According to M06-2X, Cd6S3Se2Te (space group P31m) has a theoretical band-gap energy of 3.8 eV.
At the HSE06 level, Sr2CdSb2 (space group Cmc21) shows a minimum optical phonon frequency ω_min at the Γ point (imaginary modes negative) of 52.22 cm^-1.
According to PBEsol, Zn4MgSeTe4 (space group Imm2) (+2.4% uniaxial strain along [001], other dimensions held) has a minimum optical phonon frequency ω_min at the Γ point (imaginary modes negative) of 36.43 cm^-1.
According to MS0, Ti4InN2S (space group P-6m2) has a D(E) averaged from about 0.2 eV below to about 0.2 eV above E_F of 0.515 states/eV per atom.